compound & system & functional & remark & result \\
\hline
amorphous In-Zn oxide (In:Zn = 5:1) & O atom (bonded to 4 In at 2.08 to 2.34 Å), defect-free, quenched sample 2 & LAK on r²SCAN geometries & such values missed their lab check; a learned potential made the glass & ¹⁷O quadrupolar coupling constant C_Q 2.34 MHz \\
amorphous InGaZnO4 & O atom (bonded to 1 In and 2 Ga; 2.84 Å from the defect) at an O vacancy (charge 0; the missing O was bonded to 2 In and 1 Ga; nearest metals In at 1.4 Å, Ga at 1.7 Å, In at 2.2 Å, Ga at 3.7 Å and Ga at 3.7 Å) & HSE06 on r²SCAN geometries & such values missed their lab check; a learned potential made the glass & ¹⁷O quadrupolar coupling constant C_Q 7.20 MHz \\
amorphous In-Zn oxide (In:Zn = 1:3) & O atom (bonded to 1 In and 3 Zn; 3.73 Å from the defect) at interstitial H (charge -1; as H on metal; nearest metals Zn at 1.6 Å, Zn at 1.9 Å, In at 2.9 Å, Zn at 3.0 Å and Zn at 3.0 Å) & HSE06 on r²SCAN geometries & such values missed their lab check; a learned potential made the glass; usually not the lowest form at this charge & ¹⁷O quadrupolar coupling constant C_Q 1.96 MHz \\
amorphous In-Ga-Zn oxide (In:Ga:Zn = 2:1:3) & O atom (bonded to 2 In, 1 Ga and 1 Zn; 3.57 Å from the defect) at interstitial H (charge +1; as a hydroxyl; nearest metals Ga at 2.4 Å, In at 2.6 Å, In at 2.7 Å, In at 2.8 Å and In at 3.1 Å) & DFT-r2SCAN & such values missed their lab check; a learned potential made the glass & ¹⁷O quadrupolar coupling constant C_Q -3.39 MHz; η (EFG) 0.69 \\
a-InGaZnO (In:Ga:Zn = 2:2:1) & O atom (bonded to 3 In at 2.05 to 2.14 Å), melt-quench model no. 2, without defects & LAK on r²SCAN geometries & such values missed their lab check; a learned potential made the glass & ¹⁷O quadrupolar coupling constant C_Q 3.06 MHz \\
amorphous In-Ga-Zn oxide (In:Ga:Zn = 5:1:3) & O atom (bonded to 1 In, 1 Ga and 2 Zn at 1.93 to 2.11 Å), defect-free, quenched sample 3 & LAK on r²SCAN geometries & such values missed their lab check; a learned potential made the glass & ¹⁷O quadrupolar coupling constant C_Q 3.12 MHz \\
a-InGaZnO (In:Ga:Zn = 3:1:1) & O atom (bonded to 3 In and 1 Zn; 3.00 Å from the defect) at interstitial H (charge -1; as H on metal; nearest metals Zn at 1.7 Å, In at 1.9 Å, Zn at 2.5 Å, Ga at 3.0 Å and In at 3.1 Å) & DFT-r2SCAN & such values missed their lab check; a learned potential made the glass; usually not the lowest form at this charge & ¹⁷O quadrupolar coupling constant C_Q -1.88 MHz; η (EFG) 0.55 \\
amorphous ternary oxide containing gallium and zinc in a mole ratio of 2 to 1 & O atom (bonded to 3 Ga and 1 Zn; 3.51 Å from the defect) at an O vacancy (charge +2; the missing O was bonded to 2 Ga and 2 Zn; nearest metals Ga at 1.8 Å, Zn at 2.3 Å, Zn at 2.6 Å, Ga at 2.6 Å and Zn at 3.0 Å) & HSE06 on r²SCAN geometries & such values missed their lab check; a learned potential made the glass; includes a lasting rearrangement of the glass; the sign means little, as η is near 1 & ¹⁷O quadrupolar coupling constant C_Q 2.69 MHz \\
amorphous ternary oxide containing gallium and zinc in a mole ratio of 1 to 5 & O atom (bonded to 1 Ga and 2 Zn at 1.87 to 1.96 Å), melt-quench model no. 1, without defects & DFT-r2SCAN & such values missed their lab check; a learned potential made the glass & ¹⁷O quadrupolar coupling constant C_Q 3.32 MHz; η (EFG) 0.22 \\
amorphous In-Ga-Zn oxide (In:Ga:Zn = 3:1:2) & O atom (bonded to 2 In and 1 Zn; to 3 In and 1 Zn without the defect; 2.69 Å from the defect) at an O vacancy (charge +2; the missing O was bonded to 1 In, 1 Ga and 2 Zn; nearest metals Ga at 1.9 Å, In at 2.4 Å, Zn at 2.4 Å, Zn at 2.9 Å and Zn at 3.0 Å) & DFT-r2SCAN & such values missed their lab check; a learned potential made the glass; includes a lasting rearrangement of the glass & ¹⁷O quadrupolar coupling constant C_Q -4.01 MHz; η (EFG) 0.79 \\
amorphous In-Ga-Zn oxide (In:Ga:Zn = 5:1:6) & O atom (bonded to 1 In and 3 Zn; 3.25 Å from the defect) at an O vacancy (charge 0; the missing O was bonded to 2 In and 2 Zn; nearest metals In at 1.4 Å, Zn at 2.2 Å, Zn at 2.6 Å, Zn at 2.6 Å and In at 2.7 Å) & DFT-r2SCAN & such values missed their lab check; a learned potential made the glass & ¹⁷O quadrupolar coupling constant C_Q 3.07 MHz; η (EFG) 0.34 \\
a-InGaZnO (In:Ga:Zn = 4:2:3) & O atom (bonded to 3 In and 1 Zn; 2.67 Å from the defect) at interstitial H (charge -1; as H on metal; nearest metals In at 1.7 Å, In at 2.1 Å, Zn at 2.9 Å, Ga at 3.0 Å and In at 3.1 Å) & DFT-r2SCAN & such values missed their lab check; a learned potential made the glass; usually not the lowest form at this charge & ¹⁷O quadrupolar coupling constant C_Q -2.20 MHz; η (EFG) 0.64 \\
amorphous In-Ga-Zn oxide (In:Ga:Zn = 1:3:2) & O atom (bonded to 4 Zn at 1.93 to 2.00 Å), defect-free, quenched sample 7 & HSE06 on r²SCAN geometries & such values missed their lab check; a learned potential made the glass & ¹⁷O quadrupolar coupling constant C_Q -1.80 MHz \\
a-InGaZnO (In:Ga:Zn = 1:1:2) & O atom (bonded to 2 Ga and 2 Zn at 1.86 to 2.18 Å), melt-quench model no. 3, without defects & HSE06 on r²SCAN geometries & such values missed their lab check; a learned potential made the glass & ¹⁷O quadrupolar coupling constant C_Q -2.90 MHz \\
a-InGaZnO (In:Ga:Zn = 1:3:6) & O atom (bonded to 1 Ga and 3 Zn; 3.88 Å from the defect) at interstitial H (charge -1; as a hydroxyl; nearest metals Zn at 2.3 Å, Zn at 2.4 Å, Ga at 2.4 Å, Zn at 2.7 Å and Zn at 2.9 Å) & HSE06 on r²SCAN geometries & such values missed their lab check; a learned potential made the glass; metals trap two of the electrons, and in HSE06 such forms are almost never as stable as charge +1; the sign means little, as η is near 1 & ¹⁷O quadrupolar coupling constant C_Q -2.77 MHz \\
amorphous Ga2O3 & O atom (bonded to 3 Ga; 2.98 Å from the defect) at an O vacancy (charge +2; the missing O was bonded to 2 Ga; nearest metals Ga at 2.4 Å, Ga at 2.7 Å, Ga at 3.0 Å, Ga at 3.3 Å and Ga at 3.5 Å) & DFT-r2SCAN & such values missed their lab check; a learned potential made the glass & ¹⁷O quadrupolar coupling constant C_Q 6.13 MHz; η (EFG) 0.42 \\
amorphous In-Ga oxide (In:Ga = 1:1) & O atom (bonded to 3 In and 1 Ga; to 2 In and 1 Ga without the defect; 3.04 Å from the defect) at an O vacancy holding one H (charge +1; as H on metal; the missing O was bonded to 4 In; nearest metals In at 2.2 Å, In at 2.3 Å, In at 2.4 Å, In at 2.5 Å and In at 3.7 Å) & HSE06 on r²SCAN geometries & such values missed their lab check; a learned potential made the glass & ¹⁷O quadrupolar coupling constant C_Q -3.15 MHz \\
amorphous ternary oxide containing indium and gallium in a mole ratio of 3 to 1 & O atom (of a hydroxyl; neighbours In at 2.14 Å (which has 5 O), In at 2.21 Å (5 O), In at 2.54 Å (6 O); H at 1.002 Å; 1.0 Å from the defect) at interstitial H (charge -1; as a hydroxyl; nearest metals In at 2.4 Å, In at 2.5 Å, In at 2.6 Å, Ga at 2.9 Å and In at 2.9 Å) & HSE06 on r²SCAN geometries & such values missed their lab check; a learned potential made the glass; it may ionize in a larger cell; metals trap two of the electrons, and in HSE06 such forms are almost never as stable as charge +1 & ¹⁷O quadrupolar coupling constant C_Q 4.78 MHz; η (EFG) 0.55 \\
amorphous In-Ga-Zn oxide (In:Ga:Zn = 10:1:1) & O atom (bonded to 4 In at 2.09 to 2.22 Å), defect-free, quenched sample 4 & r²SCAN with semicore states & such values missed their lab check; a learned potential made the glass & ¹⁷O quadrupolar coupling constant C_Q -2.08 MHz \\
amorphous ternary oxide containing indium and zinc in a mole ratio of 1 to 1 & O atom (bonded to 1 In and 2 Zn; 1.58 Å from the defect) at interstitial H (charge -1; as a hydroxyl; nearest metals Zn at 2.4 Å, Zn at 2.4 Å, Zn at 2.5 Å, In at 2.7 Å and In at 3.0 Å) & LAK on r²SCAN geometries & such values missed their lab check; a learned potential made the glass; it may ionize in a larger cell; metals trap two of the electrons, and in HSE06 such forms are almost never as stable as charge +1 & ¹⁷O quadrupolar coupling constant C_Q 3.37 MHz \\
a-InGaZnO (In:Ga:Zn = 2:1:1) & O atom (bonded to 1 In, 1 Ga and 2 Zn; 3.09 Å from the defect) at interstitial H (charge -1; as a hydroxyl; nearest metals In at 2.5 Å, In at 2.7 Å, Zn at 2.8 Å, Zn at 2.8 Å and In at 2.9 Å) & DFT-r2SCAN & such values missed their lab check; a learned potential made the glass; the structure isn't a minimum in HSE06; metals trap two of the electrons, and in HSE06 such forms are almost never as stable as charge +1; includes a lasting rearrangement of the glass & ¹⁷O quadrupolar coupling constant C_Q 3.96 MHz; η (EFG) 0.52 \\
amorphous ternary oxide containing indium and zinc in a mole ratio of 1 to 5 & O atom (bonded to 1 In and 3 Zn; 3.35 Å from the defect) at interstitial H (charge -1; as a hydroxyl; nearest metals In at 2.3 Å, Zn at 2.4 Å, Zn at 2.5 Å, Zn at 2.5 Å and Zn at 2.6 Å) & DFT-r2SCAN & such values missed their lab check; a learned potential made the glass; metals trap two of the electrons, and in HSE06 such forms are almost never as stable as charge +1 & ¹⁷O quadrupolar coupling constant C_Q 5.63 MHz; η (EFG) 0.45 \\
amorphous ternary oxide containing indium and zinc in a mole ratio of 2 to 1 & O atom (bonded to 3 In; to 4 In without the defect; 3.97 Å from the defect) at interstitial H (charge -1; as H on metal; nearest metals In at 1.9 Å, In at 1.9 Å, In at 3.0 Å, In at 3.1 Å and In at 3.4 Å) & HSE06 on r²SCAN geometries & such values missed their lab check; a learned potential made the glass; the structure isn't a minimum in HSE06; usually not the lowest form at this charge & ¹⁷O quadrupolar coupling constant C_Q -2.59 MHz \\